Computed values

## chalcopyrite CuGaSe2 (I-42d), (101) surface, ending in Cu over Se and Cu and, on the other side, ending in Se over Ga, Se and Ga
r2SCAN results
mean surface energy: 0.47 J/m²
mean tensile surface stress averaged over directions: 0.1 N/m